Simulation summary

* Cr<sub>2</sub>Rh (Fd-3m, #227), Co<sub>Rh</sub> center, 1-in-8 replacement: r2SCAN-L electronic density of states near the Fermi level (within about 0.4 eV) 0.908 states/eV per atom
* Sc<sub>4</sub>CdZnO<sub>8</sub> (F-43m, #216), V<sub>O</sub><sup>×</sup> center (next to 1 Cd and 3 Sc), 28 atoms per supercell, pure elements as reference: DFT (r2SCAN) defect formation enthalpy ΔH<sub>f</sub> 5.19 eV
* RuGaF<sub>6</sub> (R-3, #148): vdW-DF-cx maximum local spin moment 0.821 μ_B
* MgGaAlO<sub>4</sub> (C2/m, #12), Sn<sub>Ga</sub> center, 1-in-6 replacement: DFT (LDA) calculated largest gap near E<sub>F</sub> 2.917 eV, calculated highest occupied to lowest unoccupied eigenvalue gap 0.000 eV